DFT results

We ran r2SCAN+rVV10 on ferroelectric orthorhombic (Pca2_1) Hf$_{0.5}$Zr$_{0.5}$O$_{2}$(111) sandwiched between short-circuited Rh(111) electrodes (6 cation planes thick, ordered alloy, fcc Rh strained to fit the film, abrupt single-domain model, polarization counted from cubic fluorite, polarized from bottom to top, with one O vacancy in the outermost layer at the top interface, one per 45 Å², neutral cell, planes counted from the interface that the polarization points away from) (remark: not checked against measurements) and found that its defect-induced band shift relative to the Fermi level in cation plane 1 is -0.04 eV, its defect-induced band shift relative to the Fermi level in cation plane 2 is -0.07 eV, its defect-induced band shift relative to the Fermi level in cation plane 3 is -0.10 eV, its defect-induced band shift relative to the Fermi level in cation plane 4 is -0.12 eV, its defect-induced band shift relative to the Fermi level in cation plane 5 is -0.12 eV and its defect-induced band shift relative to the Fermi level in cation plane 6 is -0.03 eV.
When a RhAl/Hf$_{0.5}$Zr$_{0.5}$O$_{2}$/RhAl capacitor (polar Pca2_1 (001) film, (110) electrodes, short-circuited) (8 cation planes thick, ordered alloy, CsCl-type RhAl strained to fit the film, abrupt single-domain model, polarization counted from cubic fluorite, polarized from bottom to top, with one O vacancy in the outermost layer at the top interface, one per 79 Å², neutral cell, planes counted from the interface that the polarization points away from) is calculated with r2SCAN+rVV10 (remark: not checked against measurements), the defect-induced band shift relative to the Fermi level in cation plane 1 is -0.04 eV, the defect-induced band shift relative to the Fermi level in cation plane 2 is -0.06 eV, the defect-induced band shift relative to the Fermi level in cation plane 3 is -0.09 eV, the defect-induced band shift relative to the Fermi level in cation plane 4 is -0.11 eV, the defect-induced band shift relative to the Fermi level in cation plane 5 is -0.14 eV and the defect-induced band shift relative to the Fermi level in cation plane 6 is -0.18 eV.
We ran r2SCAN+rVV10 on a short-circuited W(110)/Hf$_{0.5}$Zr$_{0.5}$O$_{2}$(001)/W(110) capacitor with a polar Pca2_1 film (8 cation planes thick, ordered alloy, bcc W strained to fit the film, abrupt single-domain model, polarization counted from cubic fluorite, polarized from bottom to top, with one O moved from the film's outermost layer into the electrode at the bottom interface, one per 79 Å², neutral cell, planes counted from the interface that the polarization points away from) (remark: not checked against measurements; the moved atom left the layer that it was put in) and found that its defect-induced band shift relative to the Fermi level in cation plane 1 is 0.10 eV, its defect-induced band shift relative to the Fermi level in cation plane 2 is 0.03 eV, its defect-induced band shift relative to the Fermi level in cation plane 3 is 0.05 eV, its defect-induced band shift relative to the Fermi level in cation plane 4 is 0.05 eV, its defect-induced band shift relative to the Fermi level in cation plane 5 is 0.04 eV and its defect-induced band shift relative to the Fermi level in cation plane 6 is 0.03 eV.
When a short-circuited Pt(110)/Hf$_{0.5}$Zr$_{0.5}$O$_{2}$(001)/Pt(110) capacitor with a polar Pca2_1 film (8 cation planes thick, ordered alloy, fcc Pt strained to fit the film, abrupt single-domain model, polarization counted from cubic fluorite, polarized from bottom to top, with one O vacancy in the outermost layer at the bottom interface, one per 79 Å², neutral cell, planes counted from the interface that the polarization points away from) is calculated with r2SCAN+rVV10 (remark: not checked against measurements; the electrode is strained by up to 5.7%; an electrode reconstructed), the defect-induced band shift relative to the Fermi level in cation plane 1 is -0.02 eV, the defect-induced band shift relative to the Fermi level in cation plane 2 is -0.07 eV, the defect-induced band shift relative to the Fermi level in cation plane 3 is -0.06 eV, the defect-induced band shift relative to the Fermi level in cation plane 4 is -0.04 eV, the defect-induced band shift relative to the Fermi level in cation plane 5 is -0.03 eV and the defect-induced band shift relative to the Fermi level in cation plane 6 is -0.01 eV.
When a shorted metal-ferroelectric-metal structure of Pca2_1 Hf$_{0.5}$Zr$_{0.5}$O$_{2}$(001) with Ti-terminated TiN(111) as top and bottom electrodes (8 cation planes thick, ordered alloy, rock-salt TiN strained to fit the film, abrupt single-domain model, polarization counted from cubic fluorite, polarized from bottom to top, with one O vacancy between cation planes 4 and 5 from the bottom, on a site that is threefold in the bulk, one per 79 Å², neutral cell, planes counted from the interface that the polarization points away from) is calculated with r2SCAN+rVV10 (remark: not checked against measurements; the film became distorted at an interface), the defect-induced band shift relative to the Fermi level in cation plane 1 is 0.00 eV, the defect-induced band shift relative to the Fermi level in cation plane 2 is 0.00 eV, the defect-induced band shift relative to the Fermi level in cation plane 3 is 0.00 eV, the defect-induced band shift relative to the Fermi level in cation plane 4 is 0.00 eV, the defect-induced band shift relative to the Fermi level in cation plane 5 is 0.02 eV and the defect-induced band shift relative to the Fermi level in cation plane 6 is 0.01 eV.
When a shorted capacitor of polar (Pca21) Hf0.5Zr0.5O2 (001) between Co-ended CoSi2(001) electrodes (8 cation planes thick, ordered alloy, fluorite-type CoSi2 strained to fit the film, abrupt single-domain model, polarization counted from cubic fluorite, polarized from bottom to top, with one O vacancy in the outermost layer at the top interface, one per 53 Å², neutral cell, planes counted from the interface that the polarization points away from) is calculated with r2SCAN+rVV10 (remark: not checked against measurements; the electrode is strained by up to 5.1%), the defect-induced band shift relative to the Fermi level in cation plane 1 is -0.04 eV, the defect-induced band shift relative to the Fermi level in cation plane 2 is -0.07 eV, the defect-induced band shift relative to the Fermi level in cation plane 3 is -0.10 eV, the defect-induced band shift relative to the Fermi level in cation plane 4 is -0.12 eV, the defect-induced band shift relative to the Fermi level in cation plane 5 is -0.14 eV and the defect-induced band shift relative to the Fermi level in cation plane 6 is -0.15 eV.
We ran r2SCAN+rVV10 on a short-circuited Ru(0001)/ZrO$_{2}$(111)/Ru(0001) capacitor with a polar Pca2_1 film (6 cation planes thick, hcp Ru strained to fit the film, abrupt single-domain model, polarization counted from cubic fluorite, polarized from bottom to top, with one O vacancy in the outermost layer at the bottom interface, one per 46 Å², neutral cell, planes counted from the interface that the polarization points away from) (remark: not checked against measurements) and found that its defect-induced band shift relative to the Fermi level in cation plane 1 is -0.03 eV, its defect-induced band shift relative to the Fermi level in cation plane 2 is -0.11 eV, its defect-induced band shift relative to the Fermi level in cation plane 3 is -0.08 eV, its defect-induced band shift relative to the Fermi level in cation plane 4 is -0.04 eV, its defect-induced band shift relative to the Fermi level in cation plane 5 is -0.02 eV and its defect-induced band shift relative to the Fermi level in cation plane 6 is 0.01 eV.